Calculated properties

La3Pt4Sn4 (space group Immm) / DFT (r2SCAN) / Re(ε) at 633 nm: 1.1 / imaginary part of the dielectric function at 633 nm: 11